Calculated properties

We ran PBEsol, harmonic on sulvanite-type Cu3TaTe4 (element: Te) and found that its lowest optical phonon at Γ (negative if imaginary) by PBEsol is 62 cm⁻¹, its highest phonon at Γ without the LO shift by PBEsol is 225 cm⁻¹, its lowest phonon among the waves that double the cell (negative if imaginary) by PBEsol is 35 cm⁻¹, its most imaginary phonon (negative, or 0 if there is none) by PBEsol is 0 cm⁻¹, its top of the phonon spectrum by PBEsol is 226 cm⁻¹ and its mean phonon frequency by PBEsol is 132 cm⁻¹.